Computed values

- amorphous indium zinc oxide with an atomic In:Zn ratio of 1:2, Zn atom (bonded to 4 O; 3.98 Å from the defect) at interstitial H (charge -1; as H on metal; nearest metals Zn at 1.6 Å, Zn at 1.7 Å, In at 2.8 Å, Zn at 2.8 Å and Zn at 3.3 Å): r²SCAN (remark: such values missed their lab check; a learned potential made the glass; usually not the lowest form at this charge) ⁶⁷Zn quadrupole coupling C_Q (eQV_zz/h) -10.1 MHz, electric field gradient asymmetry parameter 0.78
- amorphous In-Zn oxide (In:Zn = 1:5), Zn atom (bonded to 4 O; 3.81 Å from the defect) at interstitial H (charge -1; as H on metal; nearest metals Zn at 1.7 Å, Zn at 1.8 Å, Zn at 2.2 Å, Zn at 2.7 Å and Zn at 2.7 Å): LAK on r²SCAN geometries (remark: such values missed their lab check; a learned potential made the glass; usually not the lowest form at this charge) ⁶⁷Zn quadrupole coupling C_Q (eQV_zz/h) 17.7 MHz
- amorphous gallium zinc oxide with an atomic Ga:Zn ratio of 1:2, Zn atom (bonded to 5 O at 1.97 to 2.47 Å), quenched, defect-free, sample ID 4: r²SCAN with semicore states (remark: such values missed their lab check; a learned potential made the glass) ⁶⁷Zn quadrupole coupling C_Q (eQV_zz/h) 18.6 MHz
- amorphous gallium zinc oxide with an atomic Ga:Zn ratio of 1:5, Zn atom (bonded to 4 O; to 5 O without the defect; 3.85 Å from the defect) at interstitial H (charge +1; as a hydroxyl; nearest metals Zn at 2.4 Å, Zn at 2.5 Å, Zn at 2.5 Å, Zn at 2.6 Å and Zn at 2.8 Å): HSE06 on r²SCAN geometries (remark: such values missed their lab check; a learned potential made the glass; includes a lasting rearrangement of the glass) ⁶⁷Zn quadrupole coupling C_Q (eQV_zz/h) -15.6 MHz
- amorphous gallium zinc oxide with an atomic Ga:Zn ratio of 1:1, Zn atom (bonded to 4 O; 2.60 Å from the defect) at interstitial H (charge -1; as a hydroxyl; nearest metals Ga at 2.5 Å, Zn at 2.6 Å, Zn at 2.7 Å, Ga at 2.7 Å and Ga at 3.6 Å): LAK on r²SCAN geometries (remark: such values missed their lab check; a learned potential made the glass; metals trap two of the electrons; includes a lasting rearrangement of the glass) ⁶⁷Zn quadrupole coupling C_Q (eQV_zz/h) -19.0 MHz